Within PBE+MBD, orthorhombic PHF4 [Cmcm] (scheme: MBD, parts: molecules) is found to have a volume calculated with PBE plus many-body dispersion (MBD) of 13.82 Å3/atom and a PBE+MBD lattice energy of 32.7 kJ/mol.